{"compound": "bare (110) surface of RuO2", "system": "ordered monolayer of the amine C4H11N (R-NH2 → RNH2*, R = butyl), 5.1 molecules per square nanometre, with 2 in the computational cell", "method": "rev-vdW-DF2", "remark": "not checked against measurements; r2SCAN+rVV10's magnetism here may be an artefact", "WF of the uncoated surface [eV]": 5.68}
{"compound": "(111) face of bare platinum", "system": "ordered monolayer of the phosphonic acid C12H27O3P (R-PO(OH)2 → RPO3* + H2, R = dodecyl), 5 molecules per square nanometre, with 1 in the computational cell", "method": "optB88-vdW on rev-vdW-DF2 geometries", "remark": "not checked against measurements; noisy by about 0.05 eV", "WF of the uncoated surface [eV]": 5.99}
{"compound": "bare Al(111)", "system": "ordered monolayer of the alkyne C8H6 (R-C≡CH → RCC* + ½ H2, R = phenyl), 4.15 molecules per nm², 2 per cell", "method": "r²SCAN+rVV10 on rev-vdW-DF2 geometries", "remark": "not checked against measurements", "WF of the uncoated surface [eV]": 4.15}
{"compound": "(100) face of bare copper", "system": "ordered monolayer of the thiol C6H5F9S (R-SH → RS* + ½ H2, R = 1H,1H,2H,2H-perfluorohexyl), 2.25 molecules per square nanometre, with 1 in the computational cell", "method": "BEEF-vdW on rev-vdW-DF2 geometries", "remark": "not checked against measurements", "WF of the uncoated surface [eV]": 4.73}
{"compound": "bare Ir(111)", "system": "ordered monolayer of the phosphonic acid C11H25O4P (R-PO(OH)2 → RPO3H* + ½ H2, R = 11-hydroxyundecyl), 3.93 molecules per nm², 1 per cell", "method": "r²SCAN+rVV10 on rev-vdW-DF2 geometries", "remark": "not checked against measurements", "WF of the uncoated surface [eV]": 5.63}
{"compound": "(111) face of bare nickel", "system": "ordered monolayer of the phosphonic acid C10H6F17O3P (R-PO(OH)2 → RPO3H* + ½ H2, R = 1H,1H,2H,2H-perfluorodecyl), 2.4 molecules per square nanometre, with 1 in the computational cell", "method": "optB88-vdW on rev-vdW-DF2 geometries", "remark": "not checked against measurements; noisy by about 0.05 eV", "WF of the uncoated surface [eV]": 5.38}
{"compound": "bare Co(0001)", "system": "ordered monolayer of the carboxylic acid C12H24O3 (R-COOH → RCOO* + ½ H2, R = 11-hydroxyundecyl), 3.81 molecules per nm², 1 per cell", "method": "optB88-vdW on rev-vdW-DF2 geometries", "remark": "not checked against measurements; noisy by about 0.05 eV", "WF of the uncoated surface [eV]": 5.23}
{"compound": "bare (110) surface of RuAl", "system": "ordered monolayer of the sulfonic acid C8H18O3S (R-SO3H → RSO3* + ½ H2, R = octyl), 3.19 molecules per square nanometre, with 2 in the computational cell", "method": "optB88-vdW on rev-vdW-DF2 geometries", "remark": "not checked against measurements; r2SCAN+rVV10's magnetism here may be an artefact; noisy by about 0.05 eV", "WF of the uncoated surface [eV]": 4.92}
{"compound": "(111) face of bare rhodium", "system": "ordered monolayer of the thiol C11H25NS (R-SH → RS* + ½ H2, R = 11-aminoundecyl), 5.36 molecules per square nanometre, with 1 in the computational cell", "method": "optB88-vdW on rev-vdW-DF2 geometries", "remark": "not checked against measurements; noisy by about 0.05 eV", "WF of the uncoated surface [eV]": 5.47}